Simulation summary

| Compound | Symmetry | Method | Theoretical band gap [eV] |
|---|---|---|---|
| Mg2GaBiO6 | R3 | HSE06 | 2.86 |